Computed values

| Crystal | Symmetry | Case | Method | Remark | Result |
|---|---|---|---|---|---|
| fluorite-type Al2Pt | - | Ag_Pt, 1 out of 8 | DFT (PBEsol) | - | density of electronic states g(E) within roughly 0.4 eV on either side of the Fermi level 0.381 states/eV per atom |
| Al2Sc3Lu3N | Fmm2 | - | PET-OMAD-S (machine-learned potential) | - | shear sound speed (polycrystalline) 2.582 km s⁻¹; Debye temperature (elastic) 313.0 K |
| rhombohedral BiBaO3 | - | Pd_Bi (site 2 of 2), 1 out of 8 | HSE06 hybrid DFT | - | substitution energy 2.0 eV |
| Ga7P4Sb3 | Cm | Si_Sb (site 1 of 3), 1 out of 9 | MACE-MPA-0 (machine-learned potential) | - | substitution energy 0.2 eV |
| La2Mg(100) | Cmcm | 5.7 Å thick | HSE06 hybrid DFT | - | density of electronic states g(E) within roughly 0.2 eV on either side of the Fermi level 1.096 states/eV per atom |
| Zn5CdO6 | C2/m | - | r2SCAN meta-GGA | - | a-axis length 15.98 angstrom; unit-cell edge length b 3.061 angstrom; c 5.339 angstrom |
| Sn2ZrS5Se | Cm | 2D sheet, thickness of 2 layers | DFT-LDA | - | VBM depth below vacuum 6.3 eV |
| Al4Au3IrLa2 | P-4m2 | Ir_Al⁰ (site 1 of 3), 30-site supercell, all Δμ = 0 relative to the elemental phases | TM | doubtful: it includes the strain energy of another functional's geometry | energy of formation 1.8 eV |